IrCl dissociation step (IrCl(a) → Ir(a) + Cl(a)) on Ir(111) with an existing nitrogen adlayer of 3.9 atoms/nm², 1.03 nm² cell by r²SCAN+rVV10//rev-vdW-DF2 (remark: the same calculation in rev-vdW-DF2 missed its lab check on clean surfaces' barriers) => activation barrier from the adsorbed reactant 1.39 eV, reverse activation barrier from the separately adsorbed products 0.37 eV, energy of the transition state less that on the clean surface, both relative to the gas 0.89 eV
β-Si3N4(10-10) with 4.5 NH2 and 4.5 NH per nm², etch step (*N)2Si(OH)2 + H2O(g) → (*N)Si(OH)3 + *NH (H2O breaking the Si-N back bond; once the site has reacted with 1 H2O), 1.32 nm² cell by HSE06-D3(BJ)//r²SCAN+rVV10 with a CCSD(T) cluster correction (remark: r2SCAN+rVV10 missed its lab check on barriers; a lower path may exist) => activation barrier (from the adsorbed state) 2.50 eV, transition-state energy (relative to the separated reactants) 1.90 eV, reverse barrier 2.07 eV
TiTaN2 (I41/amd), vacancy-assisted diffusion of substitutional Bi on N sites, an ordered alloy by PBEsol on r²SCAN geometries (remark: not checked against measurements) => solute-vacancy binding energy (positive if they attract) 1.23 eV
Ti (titanium) (P63/mmc), vacancy-mediated Os diffusion, on Ti's site, paired with a vacancy of Ti by r2SCAN => magnetic moment of Os (in the lowest state) 0 μB, relaxation volume (in the lowest state) -13.0 Å³, shortest Os-Ti distance (in the lowest state) 2.62 Å
elementary step Al(CH3)3* → Al(CH3)2* + CH3* on CoAl(110) (Al/Co termination) precovered with 6.6 CH3 per nm², 0.91 nm² cell by optB88-vdW//rev-vdW-DF2 (remark: the same calculation in rev-vdW-DF2 missed its lab check on clean surfaces' barriers; the layer rearranges into a higher form than its reference, and a lower one may exist; an adsorbed state may be short-lived; only an estimate, as no saddle converged; DFT didn't follow the whole path) => reverse activation barrier from the separately adsorbed products 1.66 eV
α-cristobalite SiO2(101) with 4.9 single silanols per nm², band of the O-H stretch of weakly hydrogen-bonded OH bonded to Si (the 2nd highest in wavenumber of 3 such; one mode per cell) at the reacting site after the step O-H* + HfI4 → O-HfI3* + HI, 1.6 nm² cell by HSE06-D3(BJ) (remark: such values missed their lab check in r2SCAN+rVV10; the product may have lower forms) => harmonic wavenumber 3780 cm-1
a-In-Ga-O (cation ratio In:Ga = 1:1), O atom (bonded to 3 In and 1 Ga; 2.61 Å from the defect) at an O vacancy (charge +2; the missing O was bonded to 3 In and 1 Ga; nearest metals In at 2.1 Å, Ga at 2.2 Å, In at 2.3 Å, In at 2.6 Å and Ga at 3.4 Å) by LAK on r²SCAN geometries (remark: such values missed their lab check; a learned potential made the glass) => quadrupole coupling C_Q of ¹⁷O 2.20 MHz
RuH(PF3)2* → RuH(PF3)* + PF3* on Al/Ru-terminated RuAl(110) by optB88-vdW//rev-vdW-DF2 (remark: the same calculation in rev-vdW-DF2 missed its lab check) => activation barrier from the adsorbed reactant 0.29 eV